Calculated properties

Q: What does mBEEF give for Au substituting for Mg in Rb2MgMnF6 (Fm-3m) (1 in 4)?
A: The computed largest Eg near the Fermi energy is 1.747 eV and the computed occupied-unoccupied gap is 0.000 eV.

Task: estimate the r2SCAN+D3(BJ) result for ordered In0.4Ga0.6Sb (No. 22).
Answer: computed largest Eg near the Fermi energy 0.219 eV and computed occupied-unoccupied gap 0.219 eV
In experiments on In0.4Ga0.6Sb (alloy, F-43m), the band gap is 0.4 eV (polycrystal, 300 K, electrical and optical).

Q: What does DFT (PBEsol) give for the (100) Al2Y4O surface (No. 139) (11.4 Å film)?
A: The electron work function is 3.1 eV.

Q: What does TASK give for a (001) slab of In2PdSr2 (about 11 Å thick (on the ordered crystal's own axes), with Al for the outermost In)?
A: The electron work function is 2.6 eV.

Q: What does HSE06 hybrid DFT give for SrAu6Ge (R-3m) (remark: doubtful: it includes the strain energy of another functional's geometry)?
A: The formation energy is -0.2 eV per atom.

Q: What does vdW-DF2 give for the Al_Si defect (next to 2 Ni) in NiPt2HfSi4 (No. 6) (1 in 16) (remark: doubtful: it includes the strain energy of another functional's geometry)?
A: The substitution energy E_sub is -0.8 eV.

Task: estimate the r2SCAN meta-GGA result for the Sc_Zr defect in Zr2FeAgF11 (No. 12) (1 in 4).
Answer: net spin magnetic moment per cell 9 μB and largest atomic spin magnetic moment 3.957 μB

Task: estimate the HSE06 hybrid DFT result for the (100) surface of ZrTi3N4 (I4/mmm) (6.5 Å film).
Answer: computed E_gap 0.0 eV

Task: estimate the r2SCAN meta-GGA result for ordered FeS0.5Se0.5 (No. 99) (remark: doubtful).
Answer: N(E) within ~0.4 eV of EF 0.626 states/eV per atom

Task: estimate the HSE06 hybrid DFT result for the (10-10) surface of Ti2Co3Si (P63/mmc) (12.4 Å film).
Answer: N(E) within ~0.2 eV of EF 0.546 states/eV per atom

Task: estimate the HSE06 hybrid DFT result for VAg3S3Se (No. 160).
Answer: unit cell dimension a 8.755 Å and unit cell dimension c 10.27 Å

Q: What does HSE06 hybrid DFT give for ordered Cd0.25Mg0.75Te (No. 25)?
A: The unit cell dimension a is 4.589 Å, the lattice constant b is 9.168 Å, the unit cell dimension c is 6.479 Å, the volumetric mass density is 4.238 g/cc, the average distance from each atom to its closest neighbor is 2.801 Å and the average distance between Mg and its 4 nearest neighbours is 2.796 Å.

Task: estimate the HSEsol result for Nb2TiSi2 (No. 127).
Answer: N(E) within ~0.4 eV of EF 0.234 states/eV per atom

Q: What does HSE06 hybrid DFT give for the v_Ga⁰ defect in GaIn6 (No. 12) (28-atom cell, In-rich) (remark: doubtful: it includes the strain energy of another functional's geometry)?
A: The defect formation enthalpy ΔHf is 0.4 eV.

Task: estimate the DFT (PBEsol) result for a neutral P vacancy (4-fold site) in CsCd4P3 (P4/mmm) (32-atom cell) (remark: doubtful).
Answer: net spin magnetic moment per cell 0.427 μB and largest atomic spin magnetic moment 0.033 μB

Task: estimate the r2SCAN+D3(BJ) result for the Br_Se defect (site 1 of 4) in HfSeTe (No. 156) (1 in 16).
Answer: N(E) within ~0.4 eV of EF 0.235 states/eV per atom